Calculations on a Si–vacancy defect pair (Si_Al–Vac_O) in rhombohedral AlLaO3 (in its lowest form at each charge) with DFT-HSE06 (remark: rough, as the host's stress is far from linear; the pair may not be bound; the supercell may bias an open shell's anisotropy; it may have changed its form; not checked against measurements) yield a change in defect formation energy at -2% biaxial strain in the (001) plane for charge state +2, with the Fermi level at the VBM of -82 meV.